When the (10$\bar{1}$0) surface of AgCl (silver chloride) [No. 186] (slab thickness = 3.6 Å) is calculated with PBE, the ionization potential (IP) is 5.53 eV. Experiment gives AgCl (Fm-3m) an ionisation energy of 6 eV (photoemission threshold).
When a fluorite CdF$_2$(110) slab (slab thickness = 5.6 Å) is calculated with LDA, the ionization potential (IP) is 7.42 eV. In the lab, CdF2 (Fm-3m) shows an ionisation energy of 11.7 eV (photoemission threshold, UPS).
When As substituting for S in W2SSeTe2 [P3m1] (1 in 4) is calculated with r2SCAN+rVV10, the lattice parameter a is 3.407 Å, the c is 13.47 Å, the ⟨d$_{NN}$⟩ (dopant site, 3-fold coordination) is 2.537 Å and the ΔV$_{atom}$/V$_{atom}$ is 0.578 %.
When CaSnO$_3$ (calcium tin oxide) [No. 62] is calculated with SevenNet-l3i5+D3(BJ) (machine-learned potential), the ΔH$_f$ is -2.38 eV/atom.
We ran PBE on the point defect F$_{O}$ in TiO$_2$ (titanium oxide) [No. 227] (x_F = 6.25%) and found that its lattice parameter a is 8.437 Å, its ⟨d$_{NN}$⟩ (dopant site, 2-fold coordination) is 1.953 Å and its ΔV$_{atom}$/V$_{atom}$ is 1.533 %.
When a freestanding sheet of 3R-MoS$_2$ (2-layer) is calculated with PET-OMAD-S+D3(BJ) (machine-learned potential), the cleavage energy is 0.91 J/m^2.
We ran PBE+D3(BJ) on ordered SnS$_{1.75}$Se$_{0.25}$ [No. 160] and found that its calculated widest gap in the density of states around E$_F$ is 0.912 eV and its calculated energy of the lowest unoccupied state relative to the highest occupied state is 0.912 eV.
When the (110) surface of CdTe (cadmium telluride) (slab thickness = 6.9 Å) is calculated with HSE06@PBE, the calculated lowest direct band-gap energy E$_{dir}$ is 2.209 eV. Measurements on bulk CdTe (sphalerite, F-43m) find a band gap of 1.5 eV (at Γ).